NaYZn2Ga2 (P-3m1) | r2SCAN meta-GGA | DOS within ~0.2 eV of EF: 0.266 states/eV per atom
Al2GaTe3 (C2/m) | r2SCAN+D3(BJ) (remark: doubtful) | me*: 0.45 m_0